First-principles data

hafnium(II) bromide, free-standing 2D crystal / DFT (LDA) / electron affinity (EA): 3.6 eV
cadmium diiodide, free-standing 2D crystal, under an in-plane biaxial strain of +0.8% / DFT-HSE06 / electron affinity (EA): 3.5 eV